Computed values

[r2SCAN] Cs3BiBr6 [P42/m]: static permittivity = 9.4